Computed values

DFT-r2SCAN run on Fe3CoB3 (I41/amd) finished: enthalpy of formation = -0.23 eV per atom
r2SCAN+U run on MnGeBO5 (Pnnm) finished: enthalpy of formation = -2.14 eV per atom
r2SCAN+rVV10 run on monoclinic CuTaWO7 (C2/c) finished: enthalpy of formation = -2.16 eV per atom
r2SCAN+rVV10 run on hexagonal boron monoselenide (P63/mmc), spin-unpolarized finished: enthalpy of formation = -0.21 eV per atom
r2SCAN+rVV10 run on triclinic In2SnS5 (P-1) finished: enthalpy of formation = -0.65 eV per atom
r2SCAN+rVV10 run on monoclinic Sc3Se5 (C2/m) finished: enthalpy of formation = -1.74 eV per atom
r2SCAN+U run on hexagonal Cu3MnRh4O9 (P-6m2) finished: enthalpy of formation = -1.04 eV per atom
r2SCAN+rVV10 run on orthorhombic indium vanadate (Cmcm) finished: enthalpy of formation = -2.31 eV per atom
r2SCAN+U run on trigonal ordered In0.5Ga0.5VO3 (P-3m1) finished: enthalpy of formation = -2.23 eV per atom
DFT-r2SCAN run on rhombohedral MnRu7Si8 (R3) finished: enthalpy of formation = -0.63 eV per atom
r2SCAN+U+rVV10 run on PbFeO(BO3) (Pnma) finished: enthalpy of formation = -1.98 eV per atom
DFT-r2SCAN run on orthorhombic Sc2WN4 (Cmcm) finished: enthalpy of formation = -1.37 eV per atom